{"compound": "Al2As3B3Sb2", "space_group": "#44", "method": "HISS", "remark": "doubtful", "theoretical E_gap [eV]": 0.41}
{"compound": "CN3Zr4", "space_group": "#166", "system": "[0001]–[1-100] shear strain: +3%", "method": "PET-MAD-S 1.6 (machine-learned potential)", "lowest zone-centre optic mode frequency (negative when imaginary) [cm⁻¹]": 109.6}
{"compound": "Al3InN4", "space_group": "#160", "method": "PBEsol", "remark": "without LO-TO splitting", "highest phonon wavenumber at q = 0 (without LO–TO splitting) [cm⁻¹]": 819}
{"compound": "AlIrMgRu", "space_group": "#216", "method": "TM", "ΔHf [eV/atom]": -0.41}
{"compound": "K5H4Cl", "space_group": "Immm", "method": "PBEsol+D3", "ΔHf [eV/atom]": -0.71}
{"compound": "CsGaHP", "space_group": "#156", "method": "HSE06", "theoretical Eg (direct) [eV]": 2.317}
{"compound": "B2CoIr2Sc", "space_group": "#66", "system": "ε_biax = +1% in the (010) plane", "method": "r2SCAN+SOC", "mean atomic volume [A^3/atom]": 12.2}
{"compound": "CaClO2Sb", "space_group": "#11", "method": "PBEsol+D3(BJ)", "mean atomic volume [A^3/atom]": 17.9}
{"compound": "Au3Zn", "space_group": "#221", "method": "PBEsol", "lowest zone-centre optic mode frequency (negative when imaginary) [cm⁻¹]": 69.42}
{"compound": "ZnC4H4Se3S", "space_group": "#1", "method": "r2SCAN", "low-frequency dielectric constant": 4.9}
{"compound": "Au2InSb", "space_group": "#166", "method": "PBEsol", "lowest zone-centre optic mode frequency (negative when imaginary) [cm⁻¹]": 78.98}
{"compound": "Cd2HgSe4Zn", "space_group": "#8", "method": "SOGGA11", "mean atomic volume [A^3/atom]": 30.0}